Computed values

We ran r²SCAN+rVV10 on a surface Si atom (bonded to H and 2 Si, and to C of the adsorbate; 1.6 Å below the adsorbate-free surface's top heavy atom) beside reacted C2H4 (inserted into a surface Si-Si bond) on (2×1)-reconstructed Si(100) surface with one Si–NH2 and one Si–H per dimer, all Si–NH2 on the same side of the row (adsorption density 0.85 nm⁻²) (remark: other products may be lower) and found that its d_Si-H is 1.50 Å, its d_min(Si–Si) is 2.34 Å, its longest Si–Si bond is 2.36 Å and its length of the Si-C bond to the adsorbed species is 1.90 Å.